We ran rev-vdW-DF2//r²SCAN+rVV10 on the removal of one surface atom as H2O(g) on initially bare monoclinic HfO2(-111), after adsorbing 6.9 HCl per nm² (1.31 nm² cell) (remark: not checked against measurements; a rebuilt layer, which a real surface needn't reach; an upper bound) and found that its minimum removal energy over the sites sampled, any ligands coming from the surface is 1.25 eV.
We ran rev-vdW-DF2 on CHCH(C)O on the (211) surface of rhodium (remark: this method missed its lab check) and found that its formation energy (gas-phase references: CH$_{4}$, H$_{2}$O, H$_{2}$) is 3.80 eV.
We ran HSE06 on r²SCAN geometries on an O atom (bonded to 2 Ga and 1 Zn at 1.84 to 1.97 Å) in amorphous In-Ga-Zn oxide (In:Ga:Zn = 1:1:2) (defect-free, quenched sample 6) (remark: such values missed their lab check; a learned potential made the glass) and found that its ¹⁷O C_Q is 5.81 MHz.
When a Zn–As defect pair (ZnSi–AsSi) in Si (charge 0, spin 1/2, about Cs symmetry, nucleus: As with 3 Si at 2.39 Å and 1 Zn at 2.45 Å, part of the defect, 3.93 Å from the atom with the most spin) is calculated with r²SCAN on HSE06 geometries, the arsenic-75 quadrupolar coupling constant C$_{Q}$ is -103 MHz and the net spin within the atom's Voronoi cell is 0.004 electrons.
We ran PBE0-D3(BJ)//ωB97X-D3(BJ) on the gas-phase electron-impact dissociative ionization SnO(OH)$_{2}$ + e⁻ → O⁺ + Sn(OH)$_{2}$ + 2e⁻ (remark: not checked against measurements) and found that its 0 K thermochemical limit for the reaction is 16.14 eV.
We ran transition-state theory on HSE06-D3(BJ)//r²SCAN+rVV10 on the reaction [C4H9O3P]H* + HfCl4 → [C4H9O3P]HfCl3* + HCl at a full inhibitor layer of butylphosphonic acid (bound by BuPO3H2 + OH* → PC4H10O3* + H2O; 5.6 per nm²), less one molecule per cell, on Cu$_{2}$O(100) with 5.6 bridging OH/nm² (model of native copper oxide) (10 Pa gas pressure, 1.43 nm² cell) (remark: not checked against measurements; a chelated product may be lower; from a constrained structure, not a true saddle; the reference layer relaxed to a lower form; with estimated vibrations) and found that its log10 of the net rate per site in s⁻¹ at 150 °C, for this reaction in the absence of competing ones is -12.4, its log10 of the net rate per site in s⁻¹ at 250 °C, for this reaction in the absence of competing ones is -10.1 and its log10 of the net rate per site in s⁻¹ at 350 °C, for this reaction in the absence of competing ones is -8.4.
We ran optB88-vdW//rev-vdW-DF2 on SiH$_{2}$I$_{2}$ on the (111) surface of molybdenum (remark: the same calculation in rev-vdW-DF2 missed its lab check on binding energies; some starts fell apart, so it may be short-lived) and found that its harmonic ΔG$_{ads}$ at 200 °C, 10 Pa is -0.13 eV, its harmonic ΔG$_{ads}$ at 300 °C, 10 Pa is 0.12 eV and its harmonic ΔG$_{ads}$ at 400 °C, 10 Pa is 0.36 eV.
When aqueous [Zn(CH4N2O)(H2O)5]²⁺ (octahedral, singlet, ligand bound by 1 carbonyl O; ligand, in any protonation state: urea) is calculated with ωB97M-V/SMD//B3LYP-D4 with 12 explicit outer waters, the total intrinsic atomic orbital (IAO) charge on the outer waters is 0.47 e.